Calculated properties

| formula | case | theory | remark | segregation energy at the most stable site, relative to a substitutional site in bulk NiAl (negative = favorable segregation) [eV] |
|---|---|---|---|---|
| Ni-substituting Ti at the [001] symmetric tilt Σ5 (310) grain boundary in CsCl-type NiAl | 1 solute atom per 0.78 nm² | GGA-PBEsol | not checked against measurements | -1.54 |